Computed values

Compound & Space group & System & Functional & Result \\
\hline
Sr$_{3}$Ca$_{5}$ & #166 & neutral calcium vacancy defect (Vac$_{\mathrm{Ca}}$) (site 1 of 3), 32-atom cell, Ca-rich & r2SCAN meta-GGA & ΔE$_{f}$ 1.35 eV \\
Ag$_{5}$Al$_{3}$ & #115 & substitutional silicon on the aluminum site (Si$_{\mathrm{Al}}$) (next to 8 Ag and 4 Al), 1 in 12 & DFT (PBEsol) & average DOS within approximately ±0.4 eV of the Fermi level 0.285 states/eV per atom \\
Ga$_{2}$BP$_{3}$ & #156 & neutral boron vacancy defect (Vac$_{\mathrm{B}}$) (site 2 of 2), 48-atom cell & r2SCAN meta-GGA & average outward relaxation of the first-neighbor shell around the defect 0.014 Å; maximum displacement of a host atom from its unrelaxed position 0.539 Å \\
MgGa₂SeSTe₂ & P1 & - & MACE-MPA-0 (machine-learned potential) & E$_{form}$ -0.67 eV per atom \\
Zn2ZrF8 & C2/m & (110) surface, 11.2 Å film & HSE06 hybrid DFT & ionization potential 10.17 eV \\
Co$_{4}$NiAl$_{3}$(11$\bar{2}$0) & #160 & 5.2 Å film & DFT (PBEsol) & magnetic moment 0.74 μ_B/atom \\
D024 TiPt3 & P63/mmc & W substituting for Ti (site 1 of 2), 1 in 8 & HSE12 & average DOS within approximately ±0.4 eV of the Fermi level 0.236 states/eV per atom \\
Am$_{2}$AsP & #123 & - & rVV10 & average DOS within approximately ±0.4 eV of the Fermi level 2.371 states/eV per atom; spin polarisation of the electronic states near the Fermi level 94.45 %; maximum spin magnetic moment on a single atom 5.925 μ_B; excess enthalpy over a mechanical mixture of Fm$\bar{3}$m AmP and Fm$\bar{3}$m AmAs 13.42 meV/atom \\
Rb$_{2}$MnI$_{6}$(111) & #225 & 12.8 Å film & mTASK & magnetic moment 0.33 μ_B/atom \\
delafossite CuAlO$_{2}$ & #166 & substitutional iron on the copper site (Fe$_{\mathrm{Cu}}$), 14.3% Fe & TASK & net μ$_{spin}$ per cell 3 μ_B; maximum spin magnetic moment on a single atom 3.156 μ_B \\
CaRuPd$_{2}$Ga$_{4}$ & #166 & neutral gallium-on-palladium antisite (Ga$_{\mathrm{Pd}}$), 32-atom cell & r2SCAN meta-GGA & average DOS within approximately ±0.4 eV of the Fermi level 0.344 states/eV per atom \\
CsKTl$_{2}$Se$_{4}$ & #97 & - & DFT-LDA & S-wave velocity of the polycrystalline material 1.431 km s⁻¹; Debye temperature (elastic) 153.4 K \\